Simulation summary

Ta2Mo2O11 (R-3m) was studied in r²SCAN+D3(BJ)-ATM (remark: doubtful: it includes the strain energy of another functional's geometry), where its formation enthalpy equals -2.6 eV atom⁻¹.
Within r²SCAN, h-boron nitride (P6_3/mmc) ((0001) in-plane biaxial strain of +1%) (remark: doubtful) is found to have a hole effective mass mh* harmonically averaged over directions of 1.001 m0.
Within PBE, Hf2RuNi (P4/mmm) (-1% biaxial strain in the (001) plane) (remark: doubtful) is found to have an elastic strain energy of 2.882 meV/atom.
Within PBEsol, Pb2In (I4/mmm) (remark: without LO-TO splitting) is found to have a highest Γ-point phonon frequency of 84 cm^-1.